* α-quartz silicon dioxide, nitrogen-copper pair (N_O–Cu_i), charge -1, spin 1/2, about C1 symmetry, nucleus: O with 2 Si at 1.60 to 1.74 Å and 1 Cu at 2.36 Å, 2.36 Å from the atom with the most spin: r2SCAN on HSE06 geometries (remark: this charge is never the stable one; in a test radical the isotropic part was over 25% off the all-electron value) ¹⁷O Fermi contact term -166 MHz, oxygen-17 anisotropic hyperfine constant b, defined by A∥ = a + 2b -27.2 MHz